Calculated properties

AgPd9Y2 (P4/mmm); r2SCAN; E_f -0.58 eV per atom
Hf2Fe2Ge2C (C2/m); r2SCAN; E_f -0.44 eV per atom